Compound  Symmetry  Method  Interband part of Im ε(ω) at a photon energy of 3 eV  Interband part of Im ε(ω) at a photon energy of 5 eV
La7Sn  Fm-3m  r²SCAN  9.1  6.8